{"compound": "Rh_5 on clean α-MoO₃(010)", "system": "lowest-energy structure found, unreacted with the surface", "method": "rev-vdW-DF2", "remark": "the same calculation in r2SCAN+rVV10 missed its lab check; an atom lies within the surface; includes a change of depth between the clusters", "E_frag (3 + 2 atoms, fragments adsorbed) [eV]": 0.76}
{"compound": "InAl3P4", "space_group": "P-43m", "system": "Ru on In's site, an ordered alloy, in the growth that favours it most, with chemical potentials relative to the elements of -0.72 eV for Ru and -0.09 eV for In", "method": "r²SCAN with HSE06 band edges", "remark": "not checked against measurements", "defect formation enthalpy with the Fermi energy at midgap [eV]": 2.62}
{"compound": "a Ga vacancy near the interface of SiO2 on the polar faces of GaN", "system": "0.6 Å into the GaN from interface 1, the Ga face, (0001), of GaN against SiO2, at a site bonded to 3 N + 1 O", "method": "HSE", "remark": "one site in one model; a nearby site is lower; a lower state of another sort isn't counted; includes a wider rearrangement of the stack; this method missed its lab check", "effective U for charge state -2 [eV]": 0.88}
{"compound": "zincblende cadmium telluride", "system": "v_Cd, energetically preferred configuration in each charge state", "method": "DD-r²SCAN", "remark": "not checked against measurements", "trace of the relaxation volume tensor for q = -2, E_F at the VBM [Å^3]": -29.5, "Ω_rel for q = -2 with E_F at the conduction-band minimum [Å^3]": -56.3, "gradient of formation energy against tensile biaxial strain, (001) plane, charge -2, p-type limit (E_F at VBM) [meV/%]": 51, "rate of change of formation energy with axial tensile strain, stress applied along [110] only, charge -2, electron chemical potential at the valence band maximum [meV/%]": 25}
{"compound": "zinc-blende GaAs", "space_group": "F-43m", "system": "Se on As's site next to a vacancy of As, net spin 0 μB at charge 0 and 1 μB at charge -1", "method": "r²SCAN", "remark": "one charge is never the lowest (negative U); the same atoms are lower as another defect; it has rearranged away from the named sites; one vibration describes it poorly; such barriers missed their lab check, and real ones can be far lower", "classical activation energy for electron capture at charge 0, from the CC diagram [eV]": 0.16}
{"compound": "amorphous In-Ga-Zn oxide (In:Ga:Zn = 5:1:3)", "system": "O atom (bonded to 2 In and 1 Ga at 1.87 to 2.11 Å), defect-free, quenched sample 5", "method": "r²SCAN", "remark": "such values missed their lab check; a learned potential made the glass", "¹⁷O NMR quadrupolar coupling parameter C_Q [MHz]": 5.71, "η_Q": 0.15}
{"compound": "the reaction Ta(CH3)3Cl2* → Ta(CH3)2Cl2* + CH3* on Si-terminated TaSi2(10-12) precovered with 13.8 H per nm²", "system": "1.53 nm² cell", "method": "RPBE//rev-vdW-DF2", "remark": "the surface itself rearranges; the reactant is unbound in this method, so this means little", "transition-state energy relative to the adsorbed reactant [eV]": 1.36}
{"compound": "elementary step Mo(CH₂CHCH₂)₄* → Mo(CH₂CHCH₂)₃* + CH₂CHCH₂* on Mo(110) at an H precoverage of 11.4 nm⁻²", "system": "1.75 nm² of surface per periodic cell", "method": "harmonic transition-state theory on RPBE//rev-vdW-DF2", "remark": "any barrier to entering the layer is left out; may be too fast, as any rise to the separated fragments isn't counted", "log10(s_r) at 300 °C, with s_r the reactive sticking coefficient without blocking by the layer": -16.1}
{"compound": "β-phase ZrF₄(1̄11)", "system": "ligand transfer F* + Al(C2H5)3 → C2H5* + AlF(C2H5)2, which hands C2H5 to a top Zr atom (originally bonded to 6 F), simulation cell with a 1.80 nm² cross-section parallel to the surface", "method": "r²SCAN+rVV10", "ΔZPE of activation from the adsorbed state [eV]": -0.02, "ΔZPE of the transition state relative to the separated reactants [eV]": 0.01, "zero-point correction to the adsorption energy before reaction [eV]": 0.03, "change in zero-point energy from the separated reactants to the separated products [eV]": 0.00}
{"compound": "amorphous HfOF2", "system": "reaction Hf(C2H5)2* + F* + Zn(C2H5)2(g) → Hf(C2H5)3* + ZnF(C2H5)(g) at a top Hf atom (originally bonded to 6 F), 1.39 nm² cell", "method": "HSE06-D3(BJ)//r²SCAN+rVV10", "remark": "not checked against measurements; one site of one small amorphous model", "ligand-uptake reaction energy [eV]": 1.45}
{"compound": "a-InGaZnO₄ cooled at a rate of 3 × 10¹² K/s", "system": "O atom (bonded to 1 In, 1 Ga and 2 Zn; 2.82 Å from the defect) (the higher in coupling of 2 such) at an O vacancy with one H 3.7 Å away (charge -1; as H on metal; the missing O was bonded to 1 In, 1 Ga and 2 Zn; the metals nearest to the vacant site are Ga at 1.2 Å, Ga at 1.7 Å, Ga at 2.8 Å, Zn at 3.0 Å and In at 3.3 Å)", "method": "r²SCAN", "remark": "such values missed their lab check; a learned potential made the glass; it may ionize in a larger cell; metals trap two of the electrons, and in HSE06 such forms are almost never as stable as charge +1", "¹⁷O NMR quadrupolar coupling parameter C_Q [MHz]": 3.62, "η_Q": 0.11}
{"compound": "*H₂O₂ → *OOH + *H on CO*-precovered Ir(111), 7.8 CO* nm⁻²", "system": "1.03 nm² of surface per periodic cell", "method": "RPBE//rev-vdW-DF2", "remark": "not checked against measurements; the layer rearranges into a higher form than its reference, and a lower one may exist; an adsorbed state may be short-lived", "reaction energy with each species adsorbed separately [eV]": 0.32}
{"compound": "reaction Al(CH3)3* → Al(CH3)2* + CH3* on Al/Sc-terminated Al3Sc(111) precovered with 2.5 Me-amd per nm²", "system": "2.03 nm² cell, Me-amd: N,N'-dimethylacetamidinate", "method": "r²SCAN+rVV10//rev-vdW-DF2", "remark": "this method puts whole depositions too far uphill; the layer rearranges into a higher form than its reference, and a lower one may exist", "reaction energy with each species adsorbed separately [eV]": -0.40}
{"compound": "bare Ge(100), with buckled dimers (p(2×2))", "system": "Cl atom (bonded to Al, and to Ge of the surface) of intact adsorbed AlMe2Cl, coverage 0.78 per nm²", "method": "r²SCAN ΔSCF on r²SCAN+rVV10 geometries", "remark": "its lab check passed, but had no case like this; at best metastable, as a reacted form is lower", "BE(Cl 2p3/2) relative to E_vac of the surface prior to adsorption (single-line experimental calibration) [eV]": 203.83}
{"compound": "gas-phase abstraction SiH(N(CH3)2)3 + Br → SiH(N(CH2)(CH3))(N(CH3)2)2 + HBr", "method": "PBE0-D3(BJ)//ωB97X-D3(BJ)", "ΔH of reaction at 298 K [kJ/mol]": 8.5}
{"compound": "HfZrO4", "space_group": "Pc", "system": "Y on Zr's site next to Y on Zr's site, polar orthorhombic phase, Hf and Zr in alternate (001) planes, charge -1, spin 1/2, about C1 symmetry, nucleus: Y with 8 O at 2.15 to 3.05 Å, part of the defect, 2.4 Å from the atom with the most spin", "method": "r²SCAN on HSE06 geometries", "remark": "this charge is never the stable one", "∫(ρ↑ − ρ↓) dV over the atom's Voronoi cell [electrons]": -0.002}